Simulation summary

compound; case; method; remark; result
1,2,4-triazole adsorbed on β-Si3N4(0001) with 6.0 NH2 and 6.0 NH per nm²; coverage 0.67 per nm², intact; r²SCAN+rVV10; -; "shortest hydrogen bond (N-H···N, from the adsorbate's H to the acceptor) 1.78 Å; largest change in N-H bond length on adsorption 0.038 Å; largest change in C-N bond length on adsorption -0.008 Å; largest change in N-N bond length on adsorption 0.002 Å"
EtCOOH adsorbed on amorphous SiO2 with 4.1 F per nm²; coverage 0.69 per nm², intact; r²SCAN+rVV10; "one small patch, and a learned potential made the glass; the surface is metastable, as it has a lower form"; "shortest hydrogen bond (O-H···O, from the adsorbate's H to the acceptor) 2.08 Å; largest change in C-O bond length on adsorption -0.011 Å"
RuO4 adsorbate on a hydroxylated α-Al2O3(0001) surface with a bridging OH coverage of 15.3 per nm²; coverage 0.73 per nm², intact; r²SCAN+rVV10; the gap nearly closes, so it's sensitive to the cell and method; "shortest hydrogen bond (O-H···O, from the surface's H to the acceptor) 1.98 Å; largest change in Ru-O bond length on adsorption 0.013 Å"
CH3F adsorbed on silicon (100)-(2×1) with one OH and one H on every dimer, the OH groups lined up on the same side of the row; coverage 0.85 per nm², intact; r²SCAN+rVV10; -; "shortest hydrogen bond (O-H···F, from the surface's H to the acceptor) 1.79 Å; largest change in C-F bond length on adsorption 0.019 Å; largest change in C-H bond length on adsorption -0.004 Å"
SiMe3(NMe2) adsorbed on 4H-SiC(0001), with one OH on each top Si atom; coverage 1.02 per nm², intact; r²SCAN+rVV10; an idealized termination; "shortest hydrogen bond (O-H···N, from the surface's H to the acceptor) 1.98 Å; largest change in Si-N bond length on adsorption 0.027 Å; largest change in C-N bond length on adsorption 0.013 Å; largest change in Si-C bond length on adsorption -0.010 Å"
Cl2 on hydroxylated rutile SnO2(110) (4.7 terminal OH, 4.7 bridging OH per nm²); coverage 0.78 per nm², intact; r²SCAN+rVV10; -; "shortest hydrogen bond (O-H···Cl, from the surface's H to the acceptor) 2.41 Å; largest change in Cl-Cl bond length on adsorption 0.044 Å"
MeOH adsorbed on hydroxylated wurtzite ZnO(10-10), with 3.0 terminal OH, 3.0 bridging OH and 3.0 H2O per nm²; coverage 0.75 per nm², intact; r²SCAN+rVV10; -; "shortest hydrogen bond (O-H···O, from the adsorbate's H to the acceptor) 1.58 Å; largest change in O-H bond length on adsorption 0.050 Å; largest change in C-O bond length on adsorption 0.007 Å; largest change in C-H bond length on adsorption -0.003 Å"
N2 adsorbed on Si0.5Ge0.5(100), with OH on each dimer's Si and H on its Ge, on alternate sides of the row; coverage 0.82 per nm², intact; r²SCAN+rVV10; one random arrangement of the alloy; "shortest hydrogen bond (O-H···N, from the surface's H to the acceptor) 2.15 Å; largest change in N-N bond length on adsorption 0.000 Å"
H2O adsorbed on germanium (100)-(2×1) with one OH and one H on every dimer, the OH groups lined up on the same side of the row; coverage 0.78 per nm², intact; r²SCAN+rVV10; -; "shortest hydrogen bond (O-H···O, from the adsorbate's H to the acceptor) 1.78 Å; largest change in O-H bond length on adsorption 0.020 Å"
HBr on GaN(0001) where each top Ga atom carries either OH (three in four) or H2O (one in four); coverage 0.95 per nm², intact; r²SCAN+rVV10; "the slab has an unscreened polarization field; the surface is metastable, as it has a lower form; at best metastable, as a reacted form is lower in r2SCAN+rVV10"; "shortest hydrogen bond (Br-H···O, from the adsorbate's H to the acceptor) 1.95 Å; largest change in Br-H bond length on adsorption 0.019 Å"
HF adsorbed at the hydroxylated (001) surface of anatase TiO2, with a terminal OH density of 4.7 nm⁻²; coverage 0.78 per nm², intact; r²SCAN+rVV10; "the real surface's reconstruction is left out; at best metastable, as a reacted form is lower in r2SCAN+rVV10"; "shortest hydrogen bond (F-H···O, from the adsorbate's H to the acceptor) 1.50 Å; largest change in F-H bond length on adsorption 0.058 Å"
SiH2(NMe2)2 adsorbed on TiN(111), with a full layer of NH in the places of the next N; coverage 1.08 per nm², intact; r²SCAN+rVV10; an idealized termination; "shortest hydrogen bond (N-H···N, from the surface's H to the acceptor) 2.28 Å; largest change in Si-N bond length on adsorption 0.018 Å"